DFT results

According to PBE, NbAs2 [C2/m] has a formation energy of -0.54 eV per atom.
According to PBE, Al3InGa4As8 [P3m1] has a formation energy of -0.37 eV per atom.